DFT results

Q: What does PBEsol on r2SCAN geometries give for Ir on Rh's site in RhSi (space group Pnma) (rich limits set by the pure elements or spontaneous vacancies, ignoring other compounds) (remark: not checked against measurements)?
A: The solution energy (Rh-rich, Ir from bulk Ir) is 0.25 eV and the solution energy (Si-rich, Ir from bulk Ir) is -1.52 eV.

Task: estimate the RPBE result for boundary diffusion of the substitutional-Ti/Ru-site-vacancy pair along the Σ3 (112) symmetric tilt boundary with [11̄0] tilt axis in CsCl-type RuAl (remark: not checked against measurements; the defect's lowest form includes an antisite, and might come apart).
Answer: migration barrier (along [1-10]) 2.61 eV and migration barrier (along [11-1]) 3.47 eV

Task: estimate the PBEsol result for the band of the bend of OH bonded to two Hf (mixed with the bend of OH bonded to three Hf; the 4th highest in wavenumber of 4 such; one mode per cell) at the reacting site after the step O-H* + HfCl4 → O-HfCl3* + HCl on hydroxylated (001) face of monoclinic-phase HfO₂ with bridge-bonded OH at an areal density of 7.6 nm⁻² (supercell cross-section 1.1 nm²) (remark: such values missed their lab check in r2SCAN+rVV10; the product may have lower forms; less sure, as it couples to atoms that were held).
Answer: harmonic wavenumber 647 cm-1

Q: What does HSE06 give for Li on Zn's site next to Mg on Zn's site in InGaZnO4 (space group P2/m) (Ga and Zn ordered in rows, charge 0, spin 1/2, about C1 symmetry, nucleus: Mg with 5 O at 1.97 to 2.17 Å, part of the defect, 4.1 Å from the atom with the most spin)?
A: The quadrupole coupling eQVzz/h of ²⁵Mg is -2.63 MHz, the field-gradient asymmetry η is 0.45 and the net spin on the atom (in its Voronoi cell) is 0.000 electrons.

Task: estimate the r2SCAN on HSE06 geometries result for hafnium-site tin in HfSiO₄ (space group #141) (charge +1, spin 1/2, about C1 symmetry, nucleus: O with 1 Si at 1.61 Å, 1 Sn at 2.22 Å and 1 Hf at 2.26 Å, 2.52 Å from the atom with the most spin).
Answer: quadrupole coupling eQVzz/h of ¹⁷O 4.43 MHz and net spin on the atom (in its Voronoi cell) 0.051 electrons

Q: What does r2SCAN with HSE06 band edges give for oxygen-site fluorine in bixbyite La₂O₃ (remark: a further charge may be stable; this method missed its lab check)?
A: The highest stable charge is 1 e and the lowest stable charge is 0.00 e.

Q: What does r2SCAN+rVV10 give for the etch step (*Si)(*SiF)SiF2 + H(g) → (*SiF)SiHF2 + *Si• (H• breaking the Si-Si back bond; once the site has reacted with 1 F2) on slab of Si(110) whose top-layer atoms are each capped with one F (supercell cross-section 1.25 nm²)?
A: The change in the cell's outward dipole (after the step, with any gaseous product gone, from the surface before the step) is 0.09 e Å.

Task: estimate the HSE06 result for wurtzite ZnO with Ca on 50% of the cation sites (stress-free, one quasi-random Zn24Ca24O48 cell) (remark: the same calculation in r2SCAN+rVV10 missed its lab check).
Answer: optical permittivity perpendicular to c 3.31 and optical permittivity along c 3.32